Computed values

## Ga3AlN4 (Cm)
a search for surface states (r2SCAN) results
remark: may differ on a face or cut of like energy
calculated extent of unoccupied surface states into the band gap: 0.35 eV
calculated extent of occupied surface states into the band gap: 0.22 eV
calculated portion of the bandgap spanned by surface states: 0.57 eV

## PbErCuSe3 (Pnma, No. 62)
a search for surface states (r2SCAN) results
remark: 4f levels left out
calculated extent of unoccupied surface states into the band gap: 0.33 eV
calculated extent of occupied surface states into the band gap: 0.20 eV
calculated portion of the bandgap spanned by surface states: 0.52 eV

## sulvanite Cu3NbS4 (P-43m)
a search for surface states (r2SCAN+rVV10) results
calculated extent of unoccupied surface states into the band gap: 0.22 eV
calculated extent of occupied surface states into the band gap: 0.00 eV
calculated portion of the bandgap spanned by surface states: 0.22 eV

## BeGeAs2 (I-42d)
a search for surface states (r2SCAN) results
remark: may differ on a face or cut of like energy
calculated extent of unoccupied surface states into the band gap: 0.46 eV
calculated extent of occupied surface states into the band gap: 0.00 eV
calculated portion of the bandgap spanned by surface states: 0.46 eV

## BaZrN2 (P4/nmm, No. 129)
a search for surface states (r2SCAN) results
calculated extent of unoccupied surface states into the band gap: 0.16 eV
calculated extent of occupied surface states into the band gap: 0.00 eV
calculated portion of the bandgap spanned by surface states: 0.16 eV

## BeTe (F-43m, No. 216)
a search for surface states (r2SCAN+rVV10) results
calculated extent of unoccupied surface states into the band gap: 0.35 eV
calculated extent of occupied surface states into the band gap: 0.00 eV
calculated portion of the bandgap spanned by surface states: 0.35 eV

## scheelite-type CaMoO4
a search for surface states (r2SCAN) results
calculated extent of unoccupied surface states into the band gap: 0.11 eV
calculated extent of occupied surface states into the band gap: 0.06 eV
calculated portion of the bandgap spanned by surface states: 0.17 eV

## chalcopyrite MgSiAs2
a search for surface states (r2SCAN) results
remark: may differ on a face or cut of like energy
calculated extent of unoccupied surface states into the band gap: 0.44 eV
calculated extent of occupied surface states into the band gap: 0.00 eV
calculated portion of the bandgap spanned by surface states: 0.44 eV

## Ga4SnSb2Te (I-42m, No. 121)
a search for surface states (r2SCAN+rVV10) results
remark: may differ on a face or cut of like energy; a narrow gap among heavy atoms, without spin-orbit coupling
calculated extent of unoccupied surface states into the band gap: 0.00 eV
calculated extent of occupied surface states into the band gap: 0.00 eV
calculated portion of the bandgap spanned by surface states: 0.00 eV

## Ba2CdSe3 (Pnma, No. 62)
a search for surface states (r2SCAN+rVV10) results
calculated extent of unoccupied surface states into the band gap: 0.00 eV
calculated extent of occupied surface states into the band gap: 0.09 eV
calculated portion of the bandgap spanned by surface states: 0.09 eV

## TiO(SO4) (Pnma, No. 62)
a search for surface states (r2SCAN) results
calculated extent of unoccupied surface states into the band gap: 0.00 eV
calculated extent of occupied surface states into the band gap: 0.26 eV
calculated portion of the bandgap spanned by surface states: 0.26 eV

## monoclinic AlNbO4
a search for surface states (r2SCAN) results
remark: may differ on a face or cut of like energy
calculated extent of unoccupied surface states into the band gap: 0.00 eV
calculated extent of occupied surface states into the band gap: 0.39 eV
calculated portion of the bandgap spanned by surface states: 0.39 eV